Calculated properties

Within r²SCANh, Zn3Te2S (space group Cc, monoclinic) is found to have a calculated band gap of 2.37 eV. Within DFT-HSE06, LiTlGaSbO6 (space group R3, rhombohedral) is found to have a calculated least direct gap of 2.59 eV. Within DFT-r2SCAN, the (103) surface of V2Mo (space group I4/mmm) is found to have a work function of 4.76 eV. Within G₀W₀@r²SCAN, Zn2InOF5 (space group Cmmm, orthorhombic) is found to have an electrons' onset of fast impact ionisation by G0W0 of 14.4 eV, a calculated band gap by G0W0, as the ionisation rates use it of 4.62 eV, a holes' onset of fast impact ionisation by G0W0 of 12.6 eV and a lifetime of electrons 15 eV above the conduction bottom by G0W0 of 8.00 fs. Within DFT-r2SCAN, Ag2HgSiTe2Se2 (space group C2, monoclinic) is found to have an electron-phonon coupling λ with 0.1 holes per atom in r2SCAN of 0.58, a logarithmic mean energy of the phonons that couple with 0.1 holes per atom in r2SCAN of 4.8 meV, a superconducting temperature by anisotropic theory with 0.1 holes per atom in r2SCAN of 1.0 K and a superconducting temperature with 0.1 holes per atom in r2SCAN of 0.9 K. Within DFT-r2SCAN, a pyrochlore samarium zirconate(111) slab (remark: may be polar) is found to have a surface energy of 1.59 J/m2. Within DFT-r2SCAN, a Sc3Ti4N8(01-12) slab (space group R-3m, rhombohedral) is found to have a surface energy of 1.23 J/m2. Y3CuO6 (space group P-1, triclinic) was studied in Boltzmann equation in the hybrid HSE06, where its share of the lattice thermal conductivity that is tunnelling between modes in HSE06 at 300 K equals 7.00 %, its ratio of the best direction's lattice thermal conductivity to the worst's at 300 K by the Boltzmann equation in HSE06 equals 1.42, its lattice thermal conductivity in its worst direction at 300 K by the Boltzmann equation in HSE06 equals 5.09 W/(m K), its mean width of the phonons, as a share of their frequency, in HSE06 at 300 K equals 3.2 % and its mean lattice thermal conductivity at 300 K by the Boltzmann equation in HSE06 equals 6.17 W/(m K).